First-principles data

## gas-phase dissociative ionization e⁻ + Pt(vtms)(CO)2 → Pt(vtms)(CO)⁺ + CO + 2 e⁻, vtms: vinyltrimethylsilane
B2GP-PLYP-D3(BJ)//ωB97X-D3(BJ) results
remark: not checked against measurements
0 K thermochemical threshold energy: 9.57 eV

## gas-phase dissociative ionization e⁻ + SiCl2(NMe2) → SiCl2 + NMe2⁺ (rearranged) + 2 e⁻
CCSD(T)//ωB97X-D3(BJ) results
remark: not checked against measurements
0 K thermochemical threshold energy: 8.02 eV

## gas-phase dissociative electron attachment e⁻ + VCl3(NMe2) → VCl2(NMe2) + Cl⁻
CCSD(T)//ωB97X-D3(BJ) results
remark: not checked against measurements; some of this molecule's thresholds have a large triples correction; spin-contaminated
0 K thermochemical threshold energy: 0.01 eV

## gas-phase ion-pair formation e⁻ + HfH(NMe2)2 → HfH(NMe2)⁻ + NMe2⁺ (rearranged) + e⁻
r²SCAN-D4//ωB97X-D3(BJ) results
remark: not checked against measurements
0 K thermochemical threshold energy: 9.76 eV

## gas-phase ion-pair formation e⁻ + GeH(NMe2) → GeH⁻ + NMe2⁺ (rearranged) + e⁻
CCSD(T)//ωB97X-D3(BJ) results
remark: not checked against measurements
0 K thermochemical threshold energy: 7.98 eV

## gas-phase dissociative electron attachment e⁻ + ZnMe2(NHMe2) → ZnMe(NHMe2)⁻ (as loosely held pieces) + CH3
CCSD(T)//ωB97X-D3(BJ) results
remark: not checked against measurements
0 K thermochemical threshold energy: 2.56 eV

## the gas-phase dissociative ionization e⁻ + Ti(tBu)(OMe)3 → Ti(OMe)3 + tBu⁺ + 2 e⁻
r²SCAN-D4//ωB97X-D3(BJ) results
remark: not checked against measurements
0 K thermochemical threshold energy: 8.81 eV

## gas-phase dissociative ionization e⁻ + YCl2(OSiMe3) → YCl2 + OSiMe3⁺ (rearranged) + 2 e⁻
PBE0-D3(BJ)//ωB97X-D3(BJ) results
remark: not checked against measurements
0 K thermochemical threshold energy: 11.67 eV

## the gas-phase dissociative electron attachment e⁻ + TaO(OH)(OtBu)2 → Ta(OH)(OtBu)2⁻ + O
r²SCAN-D4//ωB97X-D3(BJ) results
remark: not checked against measurements
0 K thermochemical threshold energy: 8.42 eV

## gas-phase dissociative ionization e⁻ + GeCl2(NEtMe) → GeCl(NEtMe)⁺ + Cl + 2 e⁻
CCSD(T)//ωB97X-D3(BJ) results
remark: not checked against measurements
0 K thermochemical threshold energy: 10.33 eV

## gas-phase dissociative electron attachment e⁻ + Co(CO)(NO)(PMe3) → Co(NO)(PMe3)⁻ + CO
ωB97M-V//ωB97X-D3(BJ) results
remark: not checked against measurements; far from the other functionals; spin-contaminated; a structure keeps a stray imaginary mode
0 K thermochemical threshold energy: 1.05 eV

## the gas-phase dissociative electron attachment e⁻ + CuCp(OH2) → Cu(OH2) + Cp⁻
CCSD(T)//ωB97X-D3(BJ) results
remark: not checked against measurements
0 K thermochemical threshold energy: 1.58 eV

## the gas-phase ion-pair formation e⁻ + Fe(CO)4(N2) → Fe(CO)3(N2)⁻ + CO⁺ + e⁻
r²SCAN-D4//ωB97X-D3(BJ) results
remark: not checked against measurements; the double hybrid and the other functionals disagree
0 K thermochemical threshold energy: 13.05 eV

## gas-phase dissociative ionization e⁻ + MoCpMe(CO) → MoMe(CO) + Cp⁺ + 2 e⁻
CCSD(T)//ωB97X-D3(BJ) results
remark: not checked against measurements; a large triples correction; a ground state's spin is unsure
0 K thermochemical threshold energy: 12.47 eV

## gas-phase dissociative ionization e⁻ + TiCl3(hmds) → TiCl2(hmds) + Cl⁺ + 2 e⁻, hmds: bis(trimethylsilyl)amido
r²SCAN-D4//ωB97X-D3(BJ) results
remark: not checked against measurements
0 K thermochemical threshold energy: 17.31 eV

## the gas-phase dissociative ionization e⁻ + Mg(iPr)2 → Mg(iPr)⁺ + iPr + 2 e⁻
B2GP-PLYP-D3(BJ)//ωB97X-D3(BJ) results
remark: not checked against measurements
0 K thermochemical threshold energy: 8.25 eV

## the gas-phase dissociative electron attachment e⁻ + Ti(OMe)4(AsH3) → Ti(OMe)4⁻ + AsH3
B2GP-PLYP-D3(BJ)//ωB97X-D3(BJ) results
remark: not checked against measurements
0 K thermochemical threshold energy: 0.00 eV

## the gas-phase dissociative electron attachment e⁻ + AsCl2(OiPr) → AsCl2 + OiPr⁻
B2GP-PLYP-D3(BJ)//ωB97X-D3(BJ) results
remark: not checked against measurements
0 K thermochemical threshold energy: 1.55 eV

## gas-phase dissociative electron attachment e⁻ + Co(MeCp)(C4H6) → Co(MeCp)⁻ + 1,3-C4H6, ligand: butadiene
PBE0-D3(BJ)//ωB97X-D3(BJ) results
remark: not checked against measurements
0 K thermochemical threshold energy: 1.66 eV

## the gas-phase dissociative electron attachment e⁻ + IrCp(vtms) → IrCp⁻ + SiMe3(vinyl), vtms: vinyltrimethylsilane
ωB97M-V//ωB97X-D3(BJ) results
remark: not checked against measurements
0 K thermochemical threshold energy: 2.30 eV

## gas-phase dissociative ionization e⁻ + MoCpH(CO) → MoCpH + CO⁺ + 2 e⁻
CCSD(T)//ωB97X-D3(BJ) results
remark: not checked against measurements; some of this molecule's thresholds have a large triples correction; a ground state's spin is unsure
0 K thermochemical threshold energy: 15.85 eV

## gas-phase ion-pair formation e⁻ + CoCp(NCMe) → Co(NCMe)⁺ + Cp⁻ + e⁻, NCMe: acetonitrile
PBE0-D3(BJ)//ωB97X-D3(BJ) results
remark: not checked against measurements; a ground state's spin is unsure
0 K thermochemical threshold energy: 7.58 eV

## reaction Mn(SiH3)(CO)4(g) + e⁻ → Mn(CO)4⁺(g) + SiH3(g) + 2e⁻
B2GP-PLYP-D3(BJ)//ωB97X-D3(BJ) results
remark: not checked against measurements; a ground state's spin is unsure
0 K thermochemical threshold energy: 10.77 eV

## gas-phase dissociative ionization e⁻ + HfCl2(NMe2) → HfCl2 + NMe2⁺ (rearranged) + 2 e⁻
ωB97M-V//ωB97X-D3(BJ) results
remark: not checked against measurements
0 K thermochemical threshold energy: 9.69 eV

## gas-phase dissociative electron attachment e⁻ + WCl5(thf) → WCl4(thf)⁻ + Cl, thf: tetrahydrofuran
r²SCAN-D4//ωB97X-D3(BJ) results
remark: not checked against measurements
0 K thermochemical threshold energy: 1.34 eV

## gas-phase dissociative ionization e⁻ + VCl3(NEt2) → VCl3 + NEt2⁺ (rearranged) + 2 e⁻
r²SCAN-D4//ωB97X-D3(BJ) results
remark: not checked against measurements
0 K thermochemical threshold energy: 8.19 eV

## gas-phase dissociative electron attachment e⁻ + Pt(CO)3(PMe3) → Pt(CO)2(PMe3)⁻ + CO
B2GP-PLYP-D3(BJ)//ωB97X-D3(BJ) results
remark: not checked against measurements
0 K thermochemical threshold energy: 0.29 eV

## the gas-phase dissociative electron attachment e⁻ + CrCp(NH2) → CrCp + NH2⁻
PBE0-D3(BJ)//ωB97X-D3(BJ) results
remark: not checked against measurements
0 K thermochemical threshold energy: 3.13 eV

## gas-phase ion-pair formation e⁻ + BH(iPr)2 → B(iPr)2⁺ + H⁻ + e⁻
B2GP-PLYP-D3(BJ)//ωB97X-D3(BJ) results
remark: not checked against measurements
0 K thermochemical threshold energy: 9.49 eV

## reaction TaCl4(NiPr2)(g) + e⁻ → TaCl4⁺(g) + NiPr2(g) + 2e⁻
ωB97M-V//ωB97X-D3(BJ) results
remark: not checked against measurements
0 K thermochemical threshold energy: 10.45 eV

## the gas-phase ion-pair formation e⁻ + IrCp(NCMe) → Ir(NCMe)⁺ + Cp⁻ + e⁻, NCMe: acetonitrile
r²SCAN-D4//ωB97X-D3(BJ) results
remark: not checked against measurements
0 K thermochemical threshold energy: 10.14 eV

## gas-phase dissociative ionization e⁻ + Mg(OH)(hfac) → Mg(hfac)⁺ + OH + 2 e⁻, hfac: hexafluoroacetylacetonato
PBE0-D3(BJ)//ωB97X-D3(BJ) results
remark: not checked against measurements
0 K thermochemical threshold energy: 11.42 eV